Simulation summary

According to r2SCAN+rVV10, hexagonal Ba3TcN3 in P63/m has a ρ of 5.63 g/cc, an energy above the lowest-energy combination of other phases of -12 meV per atom, an energy of cohesion of 4.80 eV atom⁻¹ and a density of states at the Fermi energy of 0.09 per eV per atom. At the DFT (r2SCAN) level, trigonal Ga2PSe in P-3m1 shows a conduction-band density of states effective mass of 0.13 mₑ, an electron effective mass in the lightest direction of 0.11 mₑ, an electron effective mass in the heaviest direction of 0.15 mₑ, a splitting between the lowest and next conduction bands at the conduction band minimum of 0.81 eV, a density of states effective mass of holes mdh of 0.69 mₑ and an effective hole mass mh* along the direction of smallest mass of 0.12 mₑ. At the r2SCAN+rVV10 level, trigonal In3AsSe3 in P3m1 shows a mean atomic volume of 28.1 Å^3/atom. According to r2SCAN with spin-orbit coupling, chalcopyrite AgAlSe2 in I-42d has a spin splitting at the bottom of the conduction band with the r2SCAN meta-GGA of 0.000 meV, a CBM Rashba splitting parameter calculated with r²SCAN of 0.03 eV Å and a valence-band-edge valley splitting calculated with r²SCAN of 0.000 meV.